Calculated properties

| crystal | case | theory | remark | result |
|---|---|---|---|---|
| monoclinic HfO2 | substitutional lutetium on the hafnium site complexed with substitutional titanium on the hafnium site, charge 0, spin 1/2, about C1 symmetry, nucleus: Hf with 7 O at 2.04 to 2.23 Å, 2.23 Å from the atom with the most spin | PBEsol on HSE06 geometries | hardly checked against measurements for such a metal; the isotropic part lacks core polarization | ¹⁷⁷Hf Fermi contact hyperfine interaction -10.5 MHz; ¹⁷⁷Hf anisotropic hyperfine parameter b (A∥ = a + 2b) -0.30 MHz |
| bare Cu(110) | ordered monolayer of the phosphonic acid C6H7O3P (R-PO(OH)2 → RPO3H* + ½ H2, R = phenyl), 4.46 molecules per nm², 2 per cell | rev-vdW-DF2 | this kind of calculation missed its lab check; such tilts were far too large; a proton has passed between the heads, so the equation gives their average form | mean θ_tilt (tail axis to surface normal) 18 deg |